First-principles data

Mg3FeRu3Sb2TeO20 (Cmm2) by r2SCAN -> shear modulus G 89 GPa, modulus of elasticity in tension 228 GPa